Computed values

Calculations on the point defect Cr_{Pb} in litharge (PbO) (1 in 16) with rVV10 (remark: doubtful: the cell isn't fully relaxed) yield a total spin moment per cell of 4 Bohr magnetons and a maximum local spin moment of 2.911 Bohr magnetons. With GGA-PBEsol, we obtain for V substituting for Te in Sc2MnTeO8 (Cmmm) (1 in 4) (remark: doubtful) a total spin moment per cell of 11 Bohr magnetons. Calculations on the point defect Bi_{Ge} (site 2 of 3) in wollastonite-type CaGeO₃ (1 in 6) with r²SCAN yield a total spin moment per cell of 1 Bohr magnetons and a maximum local spin moment of 0.428 Bohr magnetons. With DFT-LDA, we obtain for the point defect P_{Te} in HgZn₃S₃Te (P3m1) (1 in 4) (remark: doubtful: the moment doesn't fit the electron count, so bands are partly filled on this k-mesh) a total spin moment per cell of 0.545 Bohr magnetons and a maximum local spin moment of 0.054 Bohr magnetons. Calculations on the neutral point defect Vac_{Ca} in CaMg₂S₃ (P3̄m1) (24-atom cell) with r2SCAN+D3(BJ) (remark: doubtful: the moment doesn't fit the electron count, so bands are partly filled on this k-mesh) yield a total spin moment per cell of 1.876 Bohr magnetons and a maximum local spin moment of 0.153 Bohr magnetons. With r2SCAN+rVV10, we obtain for the point defect P_{S} (site 3 of 5) in Sn₄PtS₁₀ (P3̄m1) (1 in 30) a total spin moment per cell of 1 Bohr magnetons and a maximum local spin moment of 0.445 Bohr magnetons. With rVV10+U, we obtain for the point defect Zn_{Bi} in Bi₂S₃O₁₂ (C2/c) (1 in 4) a total spin moment per cell of 0.991 Bohr magnetons and a maximum local spin moment of 0.418 Bohr magnetons. Calculations on the point defect Pd_{Si} in chalcopyrite MgSiAs₂ (1 in 16) with WC (remark: doubtful: the moment doesn't fit the electron count, so bands are partly filled on this k-mesh) yield a total spin moment per cell of 1.592 Bohr magnetons and a maximum local spin moment of 0.385 Bohr magnetons. With r2SCAN+rVV10, we obtain for the point defect P_{O} in CuBiO₂ (Immm) (1 in 16) a total spin moment per cell of 1 Bohr magnetons and a maximum local spin moment of 0.207 Bohr magnetons. Calculations on the point defect Au_{Fe} (site 2 of 2) in beta-FeSi₂ (1 in 8) with TASK yield a total spin moment per cell of 3.001 Bohr magnetons and a maximum local spin moment of 0.947 Bohr magnetons. With HSE, we obtain for Mn substituting for Cu in UCuPO (P4/nmm) (1 in 8) a total spin moment per cell of 20.59 Bohr magnetons and a maximum local spin moment of 3.411 Bohr magnetons. Calculations on the neutral point defect Nᵢ in Ga₆AlN₇ (Cm) (28-atom cell) with r2SCAN+D3(BJ) yield a total spin moment per cell of 1 Bohr magnetons and a maximum local spin moment of 0.384 Bohr magnetons.